Ru(0001), with a quarter layer of O in hcp hollows (2×2), reacted ZnEt2 (split into C2H5Zn (on Ru) and C2H5 (on Ru)), coverage 0.57 per nm² by r²SCAN on r²SCAN+rVV10 geometries (remark: other products may be lower) => work function (WF) of the surface with the adsorbed species 4.78 eV
SiH2Cl–Cl bond-breaking step SiH2Cl2* → SiH2Cl* + Cl* on Si-terminated NbSi2(10-12) with 7.8 CH3O nm⁻² preadsorbed, 1.53 nm² cell by optB88-vdW//rev-vdW-DF2 (remark: the same calculation in rev-vdW-DF2 missed its lab check on clean surfaces' barriers; the surface itself rearranges; the layer rearranges into a higher form than its reference, and a lower one may exist; only an estimate, as no saddle converged; it binds differently on the clean surface; further bonds break past the saddle) => change in apparent activation energy relative to the clean surface, both measured from the gas phase 1.87 eV
Mo in Im-3m, No. 229, vacancy-mediated migration of lanthanum, on Mo's site, paired with a vacancy of Mo by r²SCAN (remark: this method missed its lab check on differences between solutes) => diffusion activation energy at the equilibrium vacancy concentration 4.03 eV, Q at fixed vacancy concentration 0.92 eV
InGaZnO4 in a low-density amorphous state at 5.24 g/cm³, H atom (neighbours Zn at 1.73 Å (which has 3 O), In at 1.90 Å (4 O); nearest O at 2.63 and 2.94 Å) at an O vacancy with one H 2.3 Å away (charge +1; as H on metal; the missing O was bonded to 1 In, 1 Ga and 1 Zn; the metals nearest to the vacant site are In at 2.1 Å, Zn at 2.4 Å, Ga at 3.3 Å, In at 3.5 Å and Zn at 3.7 Å) by r²SCAN (remark: such values missed their lab check, which had only other elements; a learned potential made the glass; includes a lasting rearrangement of the glass) => ²H quadrupole coupling constant C_Q 0.049 MHz, electric field gradient asymmetry parameter 0.46
α-quartz SiO2 in P3221, B on Si's site next to Ge on Si's site, net spin 2 μB at charge +1 and 1 μB at charge 0, in a metastable form at charge 0 by HSE06 => offset ΔQ of the potential energy curve minima for charge states +1 and 0 2.99 amu^½ Å, maximum atomic displacement between charge states +1 and 0 0.35 Å
Nb in Im-3m, No. 229, randomly located carbon interstitial defects (C_i), 6.0 per 100 lattice sites, atoms at rest, averaged over directions by PBEsol + Kubo-Greenwood (remark: not checked against measurements) => ρ0 28.2 uOhm cm, ratio of residual resistivity ρ0 to defect content 4.7 μΩ cm per % of sites
anatase (TiO2), Co_Ti defect, charge -1, spin 2, about Cs symmetry, nucleus: O with 2 Ti at 1.86 to 1.94 Å and 1 Co at 1.99 Å, 1.99 Å from the atom with the most spin, mean of 2 alike by DD-PBE0 on HSE06 geometries => isotropic hyperfine parameter a for ¹⁷O -17.0 MHz, uniaxial hyperfine constant b of the oxygen-17 nucleus (A∥ = a + 2b) -2.92 MHz, ¹⁷O nuclear quadrupole coupling e²Qq/h -1.79 MHz, integrated spin magnetization in the atom's Voronoi volume 0.088 electrons
a shorted capacitor of polar (Pca21) Hf0.5Zr0.5O2 (001) between Ta(110) electrodes, 8 cation planes thick, ordered alloy, bcc Ta strained to fit the film, abrupt single-domain model, polarization counted from cubic fluorite, polarized from bottom to top, with one O moved from the film's outermost layer into the electrode at the bottom interface, one per 79 Å², neutral cell, planes counted from the interface that the polarization points away from by r²SCAN+rVV10 (remark: not checked against measurements) => g(EF) for cation layer 7 0.013 per eV per cation, g(EF) for cation layer 8 0.22 per eV per cation